Simulation summary

| Crystal | System | Functional | Remark | Nuclear quadrupole coupling constant C_Q of ¹⁷O [MHz] | Quadrupolar asymmetry parameter ηQ |
|---|---|---|---|---|---|
| amorphous InGaZnO4 cooled from the melt at 3 K/ps | O atom (bonded to 2 In and 1 Zn at 1.96 to 2.07 Å), defect-free, melt-quenched sample 4 | r2SCAN | such values missed their lab check; a learned potential made the glass | 4.33 | 0.82 |